Simulation summary

amorphous InGaZnO_x (In/Ga/Zn molar ratio 3/1/1), O atom (bonded to 3 In; 2.85 Å from the defect) at an O vacancy holding two H (charge 0; as two H on metals; the missing O was bonded to 1 In and 2 Ga; nearest metals Ga at 2.0 Å, Ga at 2.2 Å, In at 2.7 Å, In at 3.4 Å and In at 3.6 Å) by HSE06 on r2SCAN geometries (remark: such values missed their lab check; a learned potential made the glass) => ¹⁷O QCC (C_Q) 5.11 MHz
polar orthorhombic HfO2 (No. 29), carbon substitutional on oxygen complexed with a carbon substitutional on oxygen, charge -1, spin 1/2, on the O site with 4 Hf at a mean 2.18 Å and the O site with 4 Hf at a mean 2.18 Å, about C1 symmetry, nucleus: Hf with 5 O at 2.07 to 2.22 Å and 2 C at 2.14 to 2.18 Å, 2.18 Å from the atom with the most spin by DD-PBE0 on HSE06 geometries (remark: the electron may be partly the host's own) => atomic spin population (Voronoi partitioning) -0.008 electrons
gas-phase dissociation MnCp(CO)2(NCMe) → MnCp(CO)2 + MeCN, NCMe: acetonitrile by ωB97M-V//ωB97X-D3(BJ) (remark: not checked against measurements; the double hybrid and the other functionals disagree; a ground state's spin is unsure) => energy required to break the bond at T = 0 K 1.05 eV
isolated Ni adatom on Rh(111) under 1.5% biaxial tensile strain by transition-state theory on r2SCAN+rVV10 with PBEsol's prefactor (remark: not checked against measurements; the slab's magnetism may be an artefact) => single-path hopping rate in the most favorable direction at 25 °C 8.4e+08 s⁻¹, single-path hopping rate in the most favorable direction at 100 °C 4.3e+09 s⁻¹, single-path hopping rate in the most favorable direction at 250 °C 2.7e+10 s⁻¹, single-path hopping rate in the most favorable direction at 400 °C 7.6e+10 s⁻¹
amorphous In-Ga-O with In:Ga = 1:5, O atom (neighbours Ga at 1.84 Å (which has 5 O), Ga at 1.87 Å (4 O), Ga at 1.97 Å (6 O)), defect-free, quenched sample 8, 1 eV broadening, energy scale calibrated to ZnO's measured peak by LAK with a full core hole on r2SCAN geometries (remark: such values missed their lab check; a learned potential made the glass) => oxygen K-edge photoabsorption onset (defined by σ reaching 0.25 Mb) 533.07 eV, centre of gravity of the oxygen K-edge X-ray absorption spectrum over 528–548 eV 538.88 eV, X-ray absorption peak energy Ep (O K edge, 1st of 2 peaks) 535.0 eV, O K-edge NEXAFS peak energy (2nd peak out of 2) 538.3 eV
α-Al2O3, fluorine substitutional on oxygen complexed with a hafnium substitutional on aluminum, charge +1, spin 1/2, about C1 symmetry, nucleus: Al with 6 O at 1.84 to 2.00 Å, 3.61 Å from the atom with the most spin by r2SCAN on HSE06 geometries => ²⁷Al quadrupolar coupling constant -3.96 MHz, atomic spin population (Voronoi partitioning) 0.004 electrons
solid Fe(C8H7F3NOS)2 (C8H7F3NOS has SMILES Cc1nc(C=C([O-])C(F)(F)F)sc1C), molecular crystal, space group C2/c, 4 formula units per primitive cell by r2SCAN-D4//rev-vdW-DF2 (remark: the same calculation in rev-vdW-DF2 missed its lab check on differences between like compounds) => static sublimation energy without vibrational contributions 155.5 kJ mol⁻¹, molar sublimation enthalpy Δ_subH_m(298 K) 150.5 kJ mol⁻¹, D4 dispersion contribution to the static sublimation energy 94.5 kJ mol⁻¹
PtSe2-supported PtSSe layer (Se-Pt-S bottom to top) in AbC CbA registry, sites lettered from the bottom, anions in capitals, strained to a common lattice by rev-vdW-DF2 (remark: not checked against measurements) => change in electrostatic potential from the bottom vacuum to the top vacuum -703.1 mV
SiFCH3* → CH3* + SiF* on Pt(111) by optB88-vdW//rev-vdW-DF2 (remark: the same calculation in rev-vdW-DF2 missed its lab check) => transition-state energy relative to the adsorbed reactant 0.65 eV
amorphous InGaZnO_x (In/Ga/Zn molar ratio 2/1/1), O atom (bonded to 3 In and 1 Ga; 3.16 Å from the defect) at interstitial H (charge -1; as H on metal; nearest metals In at 1.8 Å, In at 1.9 Å, Zn at 2.7 Å, Zn at 3.0 Å and In at 3.2 Å) by LAK on r2SCAN geometries (remark: such values missed their lab check; a learned potential made the glass; usually not the lowest form at this charge) => ¹⁷O QCC (C_Q) 3.89 MHz
bare zinc-blende ZnS(110), etch step CCl4(g) → CCl3 (near the surface, with no covalent bond to it) + Cl (on 1 Zn), where the CCl3 is held as a cation (CCl4 breaking its C-Cl bond), 1.22 nm² cell by r2SCAN+rVV10 => zero-point correction to the adsorption energy before reaction 0.02 eV, zero-point vibrational energy correction to the reaction energy, separated reactants to product 0.01 eV
wurtzite-structured ZnO(10-10) with no adsorbates, reaction SiH(NMe2)3 → SiH(NMe2)2* + NMe2* (dissociative adsorption), 1.34 nm² cell by RPBE//r2SCAN+rVV10 (remark: not checked against measurements) => energy of adsorption before reaction, with negative values for bound states 0.04 eV, reaction energy relative to the separated reactants 0.11 eV, reaction energy for the lowest-energy site found, from separated reactants to product -0.67 eV